Calculated properties

With ωB97M-V/SMD//B3LYP-D4, we obtain for the intermediate for Al-N bond breaking in wet etching of AlN by aqueous HF2⁻ (cluster model Al(NH2)2(NH3)-NHAl(NH2)2(NH3)) (3 further explicit waters, etchant at 1 mol/L, a path on which the metal first binds the new group; at this point: with the bond whole and a new group other than water on the metal) a Wiberg bond index (WBI) for the Al-N bond to the departing group of 0.41, a q_IAO(central Al) of 1.38 e and a charge of the departing N atom in the intrinsic atomic orbital basis of -1.00 e.

With ωB97M-V/SMD//B3LYP-D4, we obtain for the first transition state in the aqueous cleavage of the Al-N bond of Al(OH)2(H2O)-NH2 (a cluster model of AlN) by H3PO4 (3 further explicit waters, etchant at 1 mol/L, a path on which the metal first binds the new group; at this point: Al-O forms) a Wiberg bond index (WBI) for the Al-N bond to the departing group of 0.42, a q_IAO(central Al) of 1.56 e, a charge of the departing N atom in the intrinsic atomic orbital basis of -0.82 e and a Wiberg index of the developing Al···O bond of 0.12.